First-principles data

We ran PBEsol ΔSCF on r2SCAN+rVV10 geometries on a surface Rh atom (bonded to 9 Rh, and to C of the adsorbate; 0.1 Å above the adsorbate-free surface's top heavy atom; one of 2 alike) beside the adsorbed product of the step Cu(acac)2 → Cu(acac)* + acac* on bare Rh(111) (coverage 1.01 per nm²) (remark: its lab check passed, but had no case like this; the product may have lower forms) and found that its Rh 3d5/2 binding energy (referenced to the Fermi level, calibrated to one measured line) is 306.95 eV and its Rh 3d5/2 core-level shift with respect to the substrate line is -0.27 eV.